Simulation summary

LAK on r²SCAN geometries predicts that an O atom (bonded to 2 In and 2 Zn at 2.05 to 2.23 Å) in low-density a-InGaZnO4 model with ρ = 5.24 g·cm⁻³ (defect-free, melt-quenched sample 7) (remark: such values missed their lab check; a learned potential made the glass) has a nuclear quadrupole coupling constant C_Q of ¹⁷O of 5.45 MHz.
HSE06 on r²SCAN geometries gives an O atom (bonded to 2 In, 1 Ga and 1 Zn at 2.05 to 2.24 Å) in a-InGaZnO (In:Ga:Zn = 2:2:1) (defect-free, melt-quenched sample 2) (remark: such values missed their lab check; a learned potential made the glass) a nuclear quadrupole coupling constant C_Q of ¹⁷O of -3.44 MHz.